DFT results

alpha-BaZn2As2; r²SCAN; theoretical least direct gap: 0.54 eV
silver technetium fluoride AgTcF7 (P1); r²SCAN+rVV10; largest atomic moment: 0.62 μB; magnetisation: 0.11 T; lead of parallel spins over the best other order: 6 meV per magnetic atom